Simulation summary

According to rev-vdW-DF2, the reaction Ru(cymene)* + O* → Ru* + cyclo[C(CH(CH3)2)CHCHC(CH3)(O)CHCH]* on Ru(10-11) (cymene: p-cymene) (remark: this method puts whole depositions too far uphill) has a reaction energy relative to isolated adsorbed species, without coadsorbate interactions of 0.87 eV. According to rev-vdW-DF2//r2SCAN+rVV10, the reaction Sn (second layer) + Ge (top layer) → Sn (top layer) + Ge (second layer) (direct exchange between the top two layers; the two bonded atoms swap places directly, with no adatom or vacancy to help) on clean Si(001)-2×1, with its top layer of Ge (2.36 nm² cell) (remark: not checked against measurements; a bare dimer is flat rather than buckled in some state) has a reaction energy of -0.24 eV and a reaction energy for forming the product at the most favourable site found of -0.37 eV. At the rev-vdW-DF2 level, the elementary step C2* → 2C* on CoAl(110) terminated by both Al and Co (remark: not checked against measurements; the program warned about an electronic state) shows a reaction energy relative to isolated adsorbed species, without coadsorbate interactions of -0.15 eV. At the r2SCAN+rVV10 level, the etch step (*Si)2(*SiF)GeF + F2(g) → (*Si)(*SiF)GeF2 + *SiF (F2 breaking the Ge-Si back bond; Ge in place of the reacting Si atom) on (2×1)-reconstructed Si(100) carrying one F on every dimer atom (lateral cell area of 1.18 nm²) (remark: not checked against measurements) shows an energy of the product relative to the separated reactants of -6.43 eV.